Compound & Space group & System & Theory & Result \\
\hline
GaSe & - & sheet, under -1% of biaxial strain in its plane & PBE+D3(BJ) & E$_{vac}$ − E$_{VBM}$ 5.91 eV \\
Ga$_{4}$P$_{2}$AsSb & I$\bar{4}$ & - & DFT (PBEsol) & lattice constant a 5.663 Å; c-axis lattice parameter 11.27 Å \\